r2SCAN+rVV10 gives the (01-13) surface of Rb2Au (P-3m1) a specific surface energy of 0.2 J/m2.
r²SCAN predicts that a (101̄1) slab of β-Nb₂N (P3̄1m) has a specific surface energy of 2.7 J/m2.
r2SCAN+rVV10 predicts that the (010) surface of BaSrSi4 (Pnma) has a specific surface energy of 0.7 J/m2.
r2SCAN+rVV10 predicts that the (201) surface of RbGeCl3 (Pna21) has a specific surface energy of 0.2 J/m2.
r²SCAN predicts that the (301) surface of ScNiAl (Imma) (no spin) has a specific surface energy of 1.8 J/m2.
r²SCAN gives the (201) surface of La2BeB7 (P4bm) a specific surface energy of 1.9 J/m2.
r2SCAN+rVV10 predicts that a (110) slab of CsLa₂₇As₂₆ (Pm3̄m) has a specific surface energy of 0.8 J/m2.
r2SCAN+rVV10 predicts that a (112̄) slab of TeSe₄ (Cc) (remark: perhaps lowered by a distortion) has a specific surface energy of 0.2 J/m2.
r²SCAN gives the (100) surface of CsRb2SeF (Pna21) a specific surface energy of 0.2 J/m2.
r2SCAN+rVV10 gives a (1̄11) slab of ZrBr₂ (P1̄) a specific surface energy of 0.3 J/m2.
r²SCAN gives a (100) slab of MgHf₃N₄ (Pm3̄m) a specific surface energy of 1.6 J/m2.
PBEsol gives the (0001) surface of Hf6Sn3C4 (P-6m2) a specific surface energy of 0.8 J/m2.
r2SCAN+rVV10 predicts that a (101̄3) slab of Th₂CAs (P6₃/mmc) has a specific surface energy of 1.4 J/m2.
LDA gives a (111) slab of Pt₄Si (Cmmm) a specific surface energy of 2.0 J/m2.
r2SCAN+rVV10 gives the (211) surface of PbCdI4 (I41/a) (remark: perhaps lowered by a distortion) a specific surface energy of 0.2 J/m2.
r²SCAN gives a (101) slab of Ag₂AlBSe₄ (I4̄) a specific surface energy of 0.3 J/m2.
r²SCAN predicts that the (031) surface of Ti7Ta2O7N2 (Amm2) has a specific surface energy of 2.1 J/m2.
r²SCAN predicts that the (001) surface of NbNiAg (P4/nmm) (no spin) has a specific surface energy of 1.1 J/m2.
r²SCAN gives a (001) slab of Pb₁₅RhS₃₂ (P1) a specific surface energy of 0.3 J/m2.
r²SCAN gives a (110) slab of Sr₄Be₄Ge₁₉ (I4̄3m) (remark: perhaps lowered by a distortion) a specific surface energy of 1.0 J/m2.
r²SCAN predicts that a (101̄) slab of NaZnAl₁₃Te₂₀ (P1) has a specific surface energy of 0.2 J/m2.
r²SCAN gives the (10-1) surface of Li2CaMo6Se8 (P1) a specific surface energy of 0.5 J/m2.
r2SCAN+rVV10 gives a (101̄1) slab of rosiaite-type SrSb₂O₆ a specific surface energy of 1.1 J/m2.
r²SCAN gives the (110) surface of HfTa2Nb2W12Os2 (Cmmm) a specific surface energy of 3.2 J/m2.
r²SCAN gives a (110) slab of (NH₄)₃KSn₄F₁₂ (P1) a specific surface energy of 0.2 J/m2.
r²SCAN gives the (11-21) surface of Mg3Pt5B (P-62m) a specific surface energy of 1.5 J/m2.
r²SCAN predicts that the (010) surface of Ir2SnSb4Te (Pnnm) has a specific surface energy of 0.9 J/m2.
r²SCAN gives the (11-1) surface of Y5Ni10Al2 (Cm) (no spin) a specific surface energy of 1.7 J/m2.
r²SCAN gives a (010) slab of CsInO₂ (Pna2₁) a specific surface energy of 0.8 J/m2.
r²SCAN predicts that a (0001) slab of NbMoC (P3m1) has a specific surface energy of 2.7 J/m2.
r²SCAN predicts that a (0001) slab of LiBaP (P6̄m2) has a specific surface energy of 0.7 J/m2.
r²SCAN gives a (001) slab of BaPtSi₃ (I4mm) a specific surface energy of 1.0 J/m2.